Cs2Ni3S4 [Fmmm] was studied in r2SCAN+rVV10, where its computed Kane energy of the transition across the least direct gap equals 0.02 eV.